Task: estimate the DFT-r2SCAN result for the (100) face of RuNiSi4 (C2/m) (6.3 Å thick).
Answer: calculated band gap 0.00 eV

Task: estimate the AM05 result for Sn2PbGe8Si3 (Cm).
Answer: calculated band gap 0.00 eV

Task: estimate the DFT-r2SCAN result for a sheet of Mo2WS3Te3.
Answer: calculated band gap 1.09 eV

Q: What does DFT-PBE give for scheelite-type ZrGeO4?
A: The calculated band gap is 3.78 eV.

Task: estimate the MS2 result for the (100) face of NaTaO3 (Cmcm) (14.4 Å thick).
Answer: calculated band gap 3.85 eV
In the lab, NaTaO3 (perovskite) shows a band gap of 4.0 eV (undoped photocatalyst).

Q: What does DFT-PBEsol give for the (110) face of thortveitite-type Mg2As2O7 (C2/m) (10.2 Å thick) (remark: doubtful: the cells may differ in a second way, such as a distortion that only some of them made, so their differences needn't come from the stated change)?
A: The calculated band gap is 3.29 eV.

Q: What does DFT-PBE give for the (001) face of monoclinic InGaO3 (C2/m) (11.8 Å thick)?
A: The calculated band gap is 0.60 eV.
Experimentally, bulk InGaO3 (β-Ga2O3 type, C2/m) has a band gap of 3.3 eV (approximate).

Q: What does DFT-PBE give for the (11-20) surface of WC-type NbN (P-6m2) (10.3 Å film)?
A: The calculated band gap is 0.00 eV.
In experiments on bulk NbN (phase not stated), the band gap is 0 eV (a metal, no gap).

Task: estimate the DFT-PBE result for the (110) face of 3C-SiC (F-43m) (film thickness: 9.3 Å, termination: H).
Answer: calculated band gap 2.04 eV
In experiments on bulk SiC (3C, F-43m), the band gap is 2.23 eV (298 K, indirect).

Task: estimate the PBE0+D3(BJ) result for a free-standing 2D crystal of HfZrS4 (P2/m) (thickness of 2 layers).
Answer: calculated band gap 2.50 eV

Q: What does PBE0@PBE give for GaB2Al3N6 (P31m)?
A: The calculated band gap is 5.97 eV.

Q: What does DFT-HSE06 give for KLaHf2O6 (Fm-3m)?
A: The calculated band gap is 4.55 eV.